Computed values

freestanding (001)-oriented monoclinic ZrO₂ (P21/c) thin film with a thickness of 6 cation layers, 2×1 cell, bare, doped with 1 Zn for Zr and 1 O vacancy per 54 Å² cell, dopants in the second cation layer by LDA on r²SCAN+rVV10 geometries (remark: the same calculation in r2SCAN+rVV10 missed its lab check; the doped film is only metastable with the dopants in the middle) => energy of segregation from the centre of the film (negative if favourable) -0.548 eV per Zn